r2SCAN with HSE06 band edges predicts that the VPt₂/β-Ga₂O₃(001) metal-semiconductor junction (remark: this method failed its lab check) has an electron barrier of 0.61 eV and a hole barrier of 3.57 eV.